DFT results

r2SCAN gives the 13 O atoms (those within 4 Å of the defect) at an O vacancy (charge 0; the missing O was bonded to 2 In and 2 Zn; nearest metals Zn at 1.5 Å, Zn at 1.9 Å, In at 1.9 Å, In at 2.4 Å and Ga at 3.5 Å) in amorphous InGaZnO4 (cooled at 270 K/ps) (remark: not checked against measurements; a learned potential made the glass) an initial-state ⟨E_B(defect) − E_B(no defect)⟩ for the O 1s level of the same atoms of 0.03 eV.